LC-ωPBE gives Hf2N2Se in Immm (on the lattice of Hf2N2S) a calculated band gap of 8.08 eV.

GFN1-xTB (tight binding) gives tetragonal SnSi7 in P-4m2, No. 115 (-1% (001) biaxial strain) (remark: doubtful: the gap is so narrow that the bands may be crossed or inverted) a calculated smallest direct gap of 0.451 eV.